Computed values

At the RPBE level, substitutional S_Cu at the coincidence boundary between θ-CuAl2 (001) with Al termination and TiN (001) (1 solute per 0.72 nm², 1:4 surface unit cell match, twist angle 0°, TiN strain 0.3% and 0.3%) (remark: not checked against measurements; an idealized interface, with no sites tried inside the TiN; the solute relaxes over 1 Å off that site) shows a segregation energy from its most stable form, off the lattice sites beside an empty Cu site, in bulk CuAl2 (negative if bound) (most stable site) of -0.65 eV.